Simulation summary

At the PBEsol on HSE06 geometries level, an iridium interstitial in quartz (silica) (#154) (charge +2, spin 1/2, about C1 symmetry, nucleus: Si with 4 O at 1.58 to 1.68 Å, 2.94 Å from the atom with the most spin) shows a net spin on the atom (in its Voronoi cell) of 0.001 electrons.